{"formula": "tetragonal Ag3BiSe4", "sg": "I-42m", "xc": "vdW-DF-cx", "near-Fermi-level density of states (DOS, window half-width ≈ 0.2 eV) [states/eV per atom]": 0.650}
{"formula": "tetragonal TiCo4Al3", "sg": "I4/mmm", "case": "at p = 9 GPa", "xc": "WC", "near-Fermi-level density of states (DOS, window half-width ≈ 0.2 eV) [states/eV per atom]": 0.646, "electron spin polarization in an energy window around E_F [%]": 37.22, "maximum spin magnetic moment on a single atom [μ_B]": 0.227}
{"formula": "tetragonal Nb3Zn2", "sg": "I4/mmm", "case": "same cell size and shape as Nb3Au2", "xc": "PBEsol", "near-Fermi-level density of states (DOS, window half-width ≈ 0.2 eV) [states/eV per atom]": 0.829}
{"formula": "hexagonal ScAuSn", "sg": "P-62m", "xc": "LDA", "near-Fermi-level density of states (DOS, window half-width ≈ 0.2 eV) [states/eV per atom]": 0.555}
{"formula": "monoclinic Sc2Pd3Au4", "sg": "C2/m", "xc": "HISS+SOC", "near-Fermi-level density of states (DOS, window half-width ≈ 0.2 eV) [states/eV per atom]": 0.369}
{"formula": "Sr2PdLiAs2", "sg": "P-6m2", "case": "+1% uniaxial strain along [010]", "xc": "OFR2", "near-Fermi-level density of states (DOS, window half-width ≈ 0.2 eV) [states/eV per atom]": 0.537}
{"formula": "cubic WCo2Al", "sg": "Fm-3m", "case": "same cell size and shape as TaCo2Al", "xc": "TM", "near-Fermi-level density of states (DOS, window half-width ≈ 0.2 eV) [states/eV per atom]": 0.553, "mean magnitude of the group velocity on the Fermi surface [10⁵ m/s]": 3.328, "electron spin polarization in an energy window around E_F [%]": 68.73, "maximum spin magnetic moment on a single atom [μ_B]": 1.273}
{"formula": "monoclinic Ni3InSn3", "sg": "Cm", "case": "same cell size and shape as Ni3PdSn3", "xc": "r2SCAN", "near-Fermi-level density of states (DOS, window half-width ≈ 0.2 eV) [states/eV per atom]": 0.394}
{"formula": "TaTi2Se6", "sg": "C2/m", "case": "-3.6% biaxial strain in the (001) plane", "xc": "rVV10", "near-Fermi-level density of states (DOS, window half-width ≈ 0.2 eV) [states/eV per atom]": 0.468, "strain energy [meV atom⁻¹]": 11.96, "⟨σ_∥⟩ (tension positive) [GPa]": -2.114}
{"formula": "UNCl", "sg": "P4/nmm", "xc": "r2SCAN", "remark": "doubtful", "near-Fermi-level density of states (DOS, window half-width ≈ 0.2 eV) [states/eV per atom]": 0.519, "electron spin polarization in an energy window around E_F [%]": 100}
{"formula": "cubic TiV2Mn", "sg": "Fm-3m", "xc": "MS0", "remark": "doubtful: a missing or small moment may come from starting with too little spin, or none", "near-Fermi-level density of states (DOS, window half-width ≈ 0.2 eV) [states/eV per atom]": 1.466, "mean magnitude of the group velocity on the Fermi surface [10⁵ m/s]": 3.398}
{"formula": "tetragonal SrPtCuGa2", "sg": "P4/nmm", "case": "(001) biaxial strain, ε_∥ = +1.5%, ε_⊥ = 0", "xc": "PBEsol", "remark": "doubtful", "near-Fermi-level density of states (DOS, window half-width ≈ 0.2 eV) [states/eV per atom]": 0.501}
{"formula": "rhombohedral KTlInTiCl6", "sg": "R3", "case": "(11-20) in-plane biaxial strain of +1%", "xc": "PBEsol", "near-Fermi-level density of states (DOS, window half-width ≈ 0.2 eV) [states/eV per atom]": 0.725, "electron spin polarization in an energy window around E_F [%]": 100, "maximum spin magnetic moment on a single atom [μ_B]": 0.828, "strain energy [meV atom⁻¹]": 0.361, "⟨σ_∥⟩ (tension positive) [GPa]": 0.185}
{"formula": "CoPt3", "sg": "Pm-3m", "case": "+1% uniaxial strain along [001]", "xc": "LDA (VWN)", "near-Fermi-level density of states (DOS, window half-width ≈ 0.2 eV) [states/eV per atom]": 1.393, "mean magnitude of the group velocity on the Fermi surface [10⁵ m/s]": 3.350, "electron spin polarization in an energy window around E_F [%]": -39.75, "maximum spin magnetic moment on a single atom [μ_B]": 1.873, "measured": "unstrained CoPt3 (L1_2 ordered, Pm-3m): ordered moment 1.64 μB (for Co, bulk, chemically ordered, polarized neutron scattering)"}
{"formula": "hexagonal YAgSn", "sg": "P6_3mc", "case": "(0001) in-plane biaxial strain of +3.6%", "xc": "WC", "near-Fermi-level density of states (DOS, window half-width ≈ 0.2 eV) [states/eV per atom]": 0.189}
{"formula": "monoclinic Ga3BP2Sb2", "sg": "Cm", "case": "applied [100]–[010] shear of +1.5%", "xc": "SG4", "near-Fermi-level density of states (DOS, window half-width ≈ 0.2 eV) [states/eV per atom]": 0.068}
{"formula": "hexagonal Hf4C2AsS", "sg": "P-6m2", "case": "uniaxial [0001] strain of +0.5%", "xc": "SCAN+rVV10", "near-Fermi-level density of states (DOS, window half-width ≈ 0.2 eV) [states/eV per atom]": 0.318}
{"formula": "tetragonal MgY2Ni4Si3", "sg": "P-4m2", "case": "(110) in-plane biaxial strain of +0.5%", "xc": "LDA", "near-Fermi-level density of states (DOS, window half-width ≈ 0.2 eV) [states/eV per atom]": 0.660}
{"formula": "rhombohedral AlB4NP4", "sg": "R3m", "case": "at p = 5 GPa", "xc": "GFN1-xTB (tight binding)", "near-Fermi-level density of states (DOS, window half-width ≈ 0.2 eV) [states/eV per atom]": 0.090}
{"formula": "RuCoAl2", "sg": "P4/mmm", "case": "on the lattice of FeCoAl2", "xc": "r2SCAN", "near-Fermi-level density of states (DOS, window half-width ≈ 0.2 eV) [states/eV per atom]": 0.494, "mean magnitude of the group velocity on the Fermi surface [10⁵ m/s]": 4.904, "maximum spin magnetic moment on a single atom [μ_B]": 0.001}
{"formula": "cubic PdTe", "sg": "Fm-3m", "case": "(001) biaxial strain, ε_∥ = +1.5%, ε_⊥ = 0", "xc": "optB88-vdW", "near-Fermi-level density of states (DOS, window half-width ≈ 0.2 eV) [states/eV per atom]": 0.680, "mean magnitude of the group velocity on the Fermi surface [10⁵ m/s]": 8.885, "strain energy [meV atom⁻¹]": 6.932, "⟨σ_∥⟩ (tension positive) [GPa]": 3.041}
{"formula": "CuAl8", "sg": "I4/mmm", "case": "on the lattice of NbAl8", "xc": "PBEsol", "near-Fermi-level density of states (DOS, window half-width ≈ 0.2 eV) [states/eV per atom]": 0.347}
{"formula": "tetragonal Ti5Te4", "sg": "I4/m", "xc": "LDA", "near-Fermi-level density of states (DOS, window half-width ≈ 0.2 eV) [states/eV per atom]": 1.207}
{"formula": "monoclinic Ru4Rh3Co", "sg": "Pm", "case": "(001) biaxial strain, ε_∥ = +1.6%, ε_⊥ = 0", "xc": "PBEsol", "near-Fermi-level density of states (DOS, window half-width ≈ 0.2 eV) [states/eV per atom]": 1.147, "electron spin polarization in an energy window around E_F [%]": 5.58, "maximum spin magnetic moment on a single atom [μ_B]": 1.490, "⟨σ_∥⟩ (tension positive) [GPa]": 10.60}
{"formula": "hcp Pd", "xc": "LDA (VWN)", "near-Fermi-level density of states (DOS, window half-width ≈ 0.2 eV) [states/eV per atom]": 2.462, "mean magnitude of the group velocity on the Fermi surface [10⁵ m/s]": 2.467}
{"formula": "orthorhombic PtAgCuAl", "sg": "Pmmm", "xc": "r2SCAN", "near-Fermi-level density of states (DOS, window half-width ≈ 0.2 eV) [states/eV per atom]": 0.339, "mean magnitude of the group velocity on the Fermi surface [10⁵ m/s]": 7.815}
{"formula": "tetragonal Ba2CoAuN", "sg": "P4/mmm", "case": "(001) in-plane biaxial strain of +0.5%", "xc": "PBEsol", "near-Fermi-level density of states (DOS, window half-width ≈ 0.2 eV) [states/eV per atom]": 0.461, "strain energy [meV atom⁻¹]": 0.430, "⟨σ_∥⟩ (tension positive) [GPa]": 0.690}
{"formula": "tetragonal LiY2Cu2", "sg": "P4/mbm", "xc": "HISS", "remark": "doubtful", "near-Fermi-level density of states (DOS, window half-width ≈ 0.2 eV) [states/eV per atom]": 0.732}
{"formula": "tetragonal ordered CdSe0.5Te0.5", "sg": "P4/nmm", "xc": "WC", "near-Fermi-level density of states (DOS, window half-width ≈ 0.2 eV) [states/eV per atom]": 0.355}
{"formula": "orthorhombic TiNiSi4", "sg": "F222", "xc": "r2SCAN", "near-Fermi-level density of states (DOS, window half-width ≈ 0.2 eV) [states/eV per atom]": 0.546}
{"formula": "VRu2HfN4", "sg": "P3m1", "case": "on the lattice of VRu2MoN4", "xc": "r2SCAN", "near-Fermi-level density of states (DOS, window half-width ≈ 0.2 eV) [states/eV per atom]": 0.460}
{"formula": "trigonal PdCo2PtSn2", "sg": "P3m1", "case": "same cell size and shape as PdCo2PtGe2", "xc": "r2SCAN+rVV10", "near-Fermi-level density of states (DOS, window half-width ≈ 0.2 eV) [states/eV per atom]": 0.605}